AgFe3Se5 in C2221 by r²SCAN -> maximum local moment m_max 3.45 μB, saturation magnetization 0.00 T, energy advantage of parallel spin alignment over the best alternative arrangement -448 meV per magnetic atom
Mn₃Fe₂B₂ in Amm2 by PBE -> maximum local moment m_max 2.34 μB, saturation magnetization 1.51 T, magnitude of the spin polarization at the Fermi level 46 %, energy advantage of parallel spin alignment over the best alternative arrangement 18 meV per magnetic atom
WF₃ (tungsten trifluoride) in C2/m by r2SCAN+U+rVV10 -> maximum local moment m_max 1.37 μB, saturation magnetization 0.00 T, energy advantage of parallel spin alignment over the best alternative arrangement -416 meV per magnetic atom
Fe₂CoIr in P4/mmm by r2SCAN+rVV10 -> maximum local moment m_max 3.23 μB, saturation magnetization 2.11 T, magnitude of the spin polarization at the Fermi level 68 %, energy advantage of parallel spin alignment over the best alternative arrangement 123 meV per magnetic atom
EuB4O7 in C2 by r²SCAN (remark: the magnetic order is undecided) -> maximum local moment m_max 6.80 μB, saturation magnetization 0.80 T, energy advantage of parallel spin alignment over the best alternative arrangement 0.0 meV per magnetic atom
Fe2O3 in Cm by r²SCAN -> maximum local moment m_max 3.76 μB; vs expt.: Fe2O3 (α, corundum, R-3c): ordered moment = 5 μB (for Fe)
La2FeAlO6 in R-3 by r2SCAN+U -> maximum local moment m_max 4.00 μB, saturation magnetization 0.00 T, energy advantage of parallel spin alignment over the best alternative arrangement -12 meV per magnetic atom
K₂NaPdF₆ in I4/mmm by r²SCAN (remark: the magnetic order is undecided) -> maximum local moment m_max 0.60 μB, saturation magnetization 0.00 T, energy advantage of parallel spin alignment over the best alternative arrangement -1 meV per magnetic atom